Calculated properties

monoclinic ZrPd2BiS6 (#14); r2SCAN+rVV10; mass density 5.68 g cm⁻³; E_compound − E_competing phases 65 meV per atom; cohesive energy of the solid 4.38 eV per atom